Calculated properties

When Gd-substituted GaN in the layered hexagonal phase, kept flat, with Gd at 33.3% cation-site occupancy (film constrained in plane to the (0001) net of the wurtzite phase, equibiaxial strain -3%, alloy modeled by one Ga32Gd16N48 SQS) is calculated with HSE06 on r2SCAN+rVV10 geometries (remark: this method missed its lab check; 4f levels left out), the calculated band gap (counting any defect levels) is 1.99 eV. We ran r2SCAN+rVV10 on HfO2:(Mg,Mo) in the polar Pca2₁ phase, on 6.25% and 6.25% of cation sites respectively (zero stress, single Hf28Mg2Mo2O64 SQS, homogeneous polarization switching via the tetragonal phase) (remark: not checked against measurements; the tetragonal structure is distorted) and found that its switching barrier is 53.4 meV per formula unit, its energy of the reversed state relative to the start, with the dopants left in place is -2.1 meV per formula unit and its spontaneous polarization (half the charge switched along c) is 54.0 μC/cm². We ran r2SCAN on HSE06 geometries on the vacancy–Ga complex (Vac(O)–Ga(Ge)) in rutile germania (P42/mnm) (charge 0, spin 1/2, about Cs symmetry, nucleus: Ge with 6 O at 1.88 to 1.90 Å, 3.41 Å from the atom with the most spin) (remark: this charge is never the stable one) and found that its quadrupole coupling eQVzz/h of ⁷³Ge is 12.4 MHz and its net spin on the atom (in its Voronoi cell) is 0.018 electrons. When a Si vacancy with added 2 H near the interface of Si4O5N2 on Si(001) (1.0 Å into the Si from interface 1) is calculated with HISS (remark: one site in one model; its rebonding leaves an atom further out short of a bond; not checked against measurements), the binding energy (positive if bound) relative to 2 free H atoms (charge +2 before and after) is 5.97 eV. When an H atom (neighbours Ga at 1.52 Å (which has 3 O), In at 2.15 Å (5 O); nearest O at 2.23 and 2.49 Å) at an O vacancy with one H 3.5 Å away (charge -1; as H on metal; the missing O was bonded to 1 In, 1 Ga and 1 Zn; the metals nearest to the vacant site are Zn at 1.7 Å, In at 1.9 Å, In at 2.4 Å, Zn at 3.3 Å and In at 3.4 Å) in amorphous In-Ga-Zn oxide (In:Ga:Zn = 2:1:2) is calculated with r²SCAN (remark: such values missed their lab check, which had only other elements; a learned potential made the glass; it may ionize in a larger cell; metals trap two of the electrons, and in HSE06 such forms are almost never as stable as charge +1), the quadrupole coupling C_Q of ²H is 0.101 MHz and the field-gradient asymmetry η is 0.13. We ran RPBE on r2SCAN geometries on Ga diffusing by the vacancy mechanism in tetragonal Ti2CN (I41/amd) (ordered alloy, substitutional on the Ti site, paired with a Ti vacancy) (remark: not checked against measurements; activation energies built on it missed their lab check) and found that its migration barrier (in all three dimensions) is 3.81 eV and its top of the highest hop in which the guest moves (above the lowest guest-vacancy pair) is 1.25 eV. When Si-Ge bond breaking by F⁻(aq) in SiGe modeled as a Si(GeH3)(OH)2-GeH3 cluster (1 extra explicit H2O, 1 M etchant, associative mechanism) is calculated with LC-ωPBE-D3(BJ)/SMD//B3LYP-D4 (remark: this method missed its lab check; with so few waters the separated reactants lie too high, so the etchant seems too reactive), the Gibbs energy of the reactant complex relative to the separated reactants (25 °C) is -9.1 kJ/mol, the Gibbs energy of the first transition state relative to the separated reactants (Si-F forms, 25 °C) is 14.9 kJ/mol, the Gibbs energy of the first intermediate relative to the separated reactants (adduct, 25 °C) is -5.3 kJ/mol, the Gibbs energy of the second transition state relative to the separated reactants (Si-Ge breaks, 25 °C) is 6.4 kJ/mol, the Gibbs energy of the second intermediate relative to the separated reactants (with the bond broken and a new group on the center, 25 °C) is -8.7 kJ/mol and the Gibbs energy of the third transition state relative to the separated reactants (H transfer, 25 °C) is 0.9 kJ/mol. When the indium impurity atom on the (111) facet of cubic aluminum (Fm-3m) (substitutional In in the topmost Al layer at the base of a close-packed step (type B, triangular microfacet), In–In spacing 8.5 Å along the step, unreconstructed vicinal (332) with 13.1 Å terraces) is calculated with PBEsol (remark: converged only to about 0.04 eV), the change in the work function from the clean surface's is -0.04 eV. We ran r2SCAN on r2SCAN+rVV10 geometries on a C atom (bonded to O and Co, and to Ni of the surface) of intact adsorbed CoCp(CO)2 on pristine (010) facet of Pnma NiSi (smallest lattice constant b) (0.89 nm⁻² coverage) (remark: the thin slab distorts; the surface is metastable, as it has a lower form; partly dissociated, with a bond stretched by over 18%) and found that its Bader charge of C (with the core hole, counting its charge) is 0.20 e. We ran PBEsol on rescaled r2SCAN geometries on NiSi2 (Fm-3m) and found that its energy of formation is -0.45 eV/atom. When it is measured, the formation enthalpy is -94.2 kJ/mol (298 K). We ran HSE06 at r2SCAN's lattice on the H–Al complex (H(i)–Al(Ti)) in tetragonal STO (I4/mcm) (charge 0, C1 but nearly Cs symmetry, local vibrational mode: the highest of 3, mainly a stretch of O-H) (remark: the perfect host has unstable modes in r2SCAN) and found that its harmonic wavenumber is 3679 cm-1. When Os at the Ta position in hexagonal tantalum mononitride (P-6m2) is calculated with r²SCAN (remark: not checked against measurements), the solution energy (against bulk Os and bulk Ta) is 4.96 eV. When the Si–Hf complex (Si(N)–Hf(Si)) in beta-silicon nitride (P63/m) (charge 0, spin 1/2, on the N site with 3 Si at a mean 1.74 Å, about C1 symmetry, nucleus: Si with 3 N at 1.74 to 1.76 Å and 1 Si at 2.35 Å, 2.35 Å from the atom with the most spin) is calculated with r2SCAN on HSE06 geometries (remark: the isotropic part lacks core polarization), the isotropic ²⁹Si hyperfine coupling a is 17.8 MHz and the axial ²⁹Si hyperfine coupling b (A∥ = a + 2b) is 1.53 MHz. When the etch step (*Ge)(*GeH)2Ge(OH) + H2O(g) → (*GeH)2Ge(OH)2 + *GeH (H2O breaking the Ge-Ge back bond) on H-terminated Ge(110) (one H per surface Ge atom) (cell area 1.36 nm²) is calculated with HSE06-D3(BJ)//r2SCAN+rVV10 with a ωB97M-V cluster correction (remark: r2SCAN+rVV10 missed its lab check on barriers; a higher saddle may lie on the way; the saddle covers only part of the step), the activation barrier (from the adsorbed state) is 1.65 eV, the transition-state energy (relative to the separated reactants) is 1.30 eV and the reverse barrier is 0.96 eV. We ran rev-vdW-DF2 on HI on I-precovered Mo(321) (5.4 I/nm²) (supercell area of 1.11 nm²) (remark: this method missed its lab check on clean surfaces; it binds differently on the clean surface) and found that its change in adsorption energy from the clean surface (positive if weaker) is 0.71 eV. When an N atom (bonded to 2 C and Hf; N-C 1.44 to 1.46 Å, N-Hf 2.03 Å) of intact adsorbed HfCp(NMe2)3 on amorphous SiO2 with 4.1 F per nm² (coverage 0.69 per nm²) is calculated with PBEsol ΔSCF on r2SCAN+rVV10 geometries (remark: its lab check passed, but had no case like this; one small patch, and a learned potential made the glass; the surface is metastable, as it has a lower form), the core-level N 1s binding energy (from the vacuum level of the adsorbate-free surface, calibrated to one measured line) is 403.77 eV. We ran optB86b-vdW on r2SCAN geometries on Zn diffusing by the vacancy mechanism in hexagonal Ta2AlC (P63/mmc) (substituting for Al, as a complex with a vacant Al site) (remark: the same calculation in r2SCAN missed its lab check; diffusion in real samples may be far faster) and found that its activation energy of diffusion with equilibrium vacancies (against bulk Al) is 3.62 eV. We ran PBEsol ΔSCF on r2SCAN+rVV10 geometries on a surface Co atom (bonded to 9 Co, and to 2 C and Ru of the adsorbate; 0.3 Å above the adsorbate-free surface's top heavy atom) beside intact adsorbed RuCp2 on bare Co(0001) slab (1.19 nm⁻² coverage) (remark: its lab check passed, but had no case like this; partly dissociated, with a bond stretched by over 18%; at best metastable, as a reacted form is lower; about the mean of a spin-split line) and found that its core-level Co 2p3/2 binding-energy shift (relative to the substrate's own line) is -0.07 eV. When an H atom (neighbours Zn at 1.89 Å (which has 3 O), In at 2.12 Å (4 O), In at 2.16 Å (4 O), In at 2.17 Å (5 O); nearest O at 2.60 and 2.63 Å) at an O vacancy holding one H (charge 0; as H on metal; the missing O was bonded to 3 In and 1 Zn; nearest metals Zn at 1.8 Å, In at 1.9 Å, In at 2.3 Å, In at 2.3 Å and Ga at 3.5 Å) in amorphous InGaZnO4 is calculated with r²SCAN (remark: not checked against measurements; a learned potential made the glass; it may ionize in a larger cell; this form is never the stable one in HSE06), the isotropic ¹H hyperfine coupling is 128 MHz, the principal ¹H hyperfine value (smallest in size) is 121 MHz, the principal ¹H hyperfine value (middle in size) is 124 MHz and the principal ¹H hyperfine value (largest in size) is 139 MHz. When the reaction Ru(CH2CHCH2)2(cod)* + O* → Ru(CH2CHCH2)(CH2CHCH)(cod)* + OH* on Ru(0001) precovered with 7.5 O per nm² (1.59 nm² cell, cod: 1,5-cyclooctadiene) is calculated with harmonic transition-state theory on rev-vdW-DF2 (remark: this method missed its lab check on clean surfaces' barriers; may be too fast, as any rise to the separated fragments isn't counted), the log10 of the forward rate constant in s⁻¹ (200 °C, per site at unit coverages) is -1.0, the log10 of the forward rate constant in s⁻¹ (300 °C, per site at unit coverages) is 1.3 and the log10 of the forward rate constant in s⁻¹ (400 °C, per site at unit coverages) is 3.0. We ran HSE06 on r2SCAN+rVV10 geometries on a bilayer of GaSe-type GaInS2 (S-Ga-In-S from the bottom) on HfSe2 in AbC BccB stacking (stacking listed bottom to top, anions in uppercase, layers strained to a common in-plane lattice constant) (remark: not checked against measurements) and found that its calculated band gap is 1.20 eV. When gaseous Mo(OSi(NH2)3)(N(CH3)2)3 is calculated with ωB97X-D3(BJ), the dipole moment is 3.70 D. We ran optB88-vdW//rev-vdW-DF2 on the ring opening of adsorbed cyclo[C(CF3)CHC(CF3)OSiHO] to SiHOC(CF3)(CHC(CF3)(O))* on Ir(111) (remark: not checked against measurements) and found that its reaction energy (each species adsorbed separately) is 0.57 eV. We ran ωB97M-V//r2SCAN+rVV10 on the etch step CH2F2(g) → CH2F (on 1 P) + F (on 1 Ga) (CH2F2 breaking its C-F bond) on clean GaP(110) surface (1.25 nm² supercell) (remark: not checked against measurements) and found that its adsorption energy before reaction (negative if bound) is -0.42 eV and its reaction energy (from the separated reactants to the product) is -1.27 eV.